Within vdW-DF, the (11-20) surface of Zr2PbC [P63/mmc] (8.4 Å film) (remark: doubtful: it includes the strain energy of another functional's geometry) is found to have a surface energy σ of 1.70 J m-2. Within PBEsol, the point defect V$_{\mathrm{F}}^{×}$ in potassium hexafluoronickelate (K$_{2}$NiF$_{6}$) [Fm$\bar{3}$m, No. 225] (36-atom cell) is found to have a theoretical energy gap between occupied and unoccupied states of 0.517 eV. MoTaTi$_{2}$S$_{8}$ [Imm2, No. 44] was studied in PBEsol+DMFT, where its largest screened d-shell local moment in the paramagnetic phase equals 0.121 μ_B, its highest instantaneous on-site magnetic moment of the d electrons equals 1.752 μ_B and its quasiparticle mass renormalisation equals 1.068. The point defect V$_{\mathrm{W}}^{×}$ (next to 4 Mo and 4 W) in MoW$_{2}$ [Cmmm, No. 65] (24-atom cell) was studied in rev-vdW-DF2, where its density of states within about 0.4 eV of the Fermi energy equals 0.612 states/eV per atom. CdZnO2 [R3m] was studied in r2SCAN, where its unit-cell edge length a equals 6.725 Å and its c lattice constant equals 34.04 Å. The point defect Sb$_{\mathrm{Te}}$ in CuNa$_{5}$O$_{2}$Te [P4/mmm, No. 123] (1 in 4) was studied in r²SCAN+D3(BJ), where its substitution energy equals 2.62 eV. Within HSE03, the (100) surface plane of CuIrZr [Cmcm, No. 63] (6.3 Å film) is found to have an electron work function of 4.35 eV. Within PET-MAD-S 1.6 (machine-learned potential), Cd$_{2}$ZnPd$_{3}$Y$_{3}$ [Amm2, No. 38] is found to have a B$_{0}$ of 79 GPa. Within HSE06, the point defect V$_{\mathrm{Al}}^{×}$ (site 3 of 3) in Al$_{3}$GaCu$_{2}$ [P$\bar{4}$m2, No. 115] (48-atom cell) is found to have a density of states within about 0.4 eV of the Fermi energy of 0.289 states/eV per atom. Within optB88-vdW, the (001) surface of ZrMoSi [Pnma] (8.2 Å film) is found to have a density of states within about 0.2 eV of the Fermi energy of 0.704 states/eV per atom. Within DD-RSH-CAM, MnSrBaO$_{4}$ [I4mm, No. 107] is found to have a theoretical max. energy gap near E$_{F}$ of 2.880 eV, a theoretical energy gap between occupied and unoccupied states of 2.880 eV and a largest atomic spin magnetic moment of 3.024 μ_B. Within HSE06, the point defect Al$_{\mathrm{As}}$ (next to 3 Pd and 6 Y) in PdYAs [P31m, No. 157] (1 in 9) (remark: doubtful: it includes the strain energy of another functional's geometry) is found to have a substitution energy of 2.73 eV. Within OFR2, HfTi2Fe3Ir3Ga3 [Imm2] (remark: doubtful: it includes the strain energy of another functional's geometry) is found to have a ΔH$_{f}$ of -0.64 eV per atom. Within vdW-DF2, the (311) surface plane of L12 trinickel aluminide (4.2 Å film) is found to have a density of states within about 0.2 eV of the Fermi energy of 1.149 states/eV per atom, a spin polarisation near the Fermi level of -26.41 % and a largest atomic spin magnetic moment of 0.308 μ_B. The point defect Ni$_{\mathrm{Fe}}$ (next to 2 Fe and 10 Pt) in Pt$_{5}$Fe$_{3}$ [P2/m, No. 10] (1 in 12) was studied in LDA, where its density of states within about 0.4 eV of the Fermi energy equals 0.972 states/eV per atom, its spin polarisation near the Fermi level equals 2.19 %, its net spin magnetization integrated over the cell equals 2.454 μ_B and its largest atomic spin magnetic moment equals 3.088 μ_B. Within PET-OMAD-S (machine-learned potential), the (0001) surface plane of PdRh$_{2}$Mg$_{6}$ [P$\bar{3}$m1, No. 164] (16.9 Å film) is found to have a surface energy σ of 1.09 J m-2.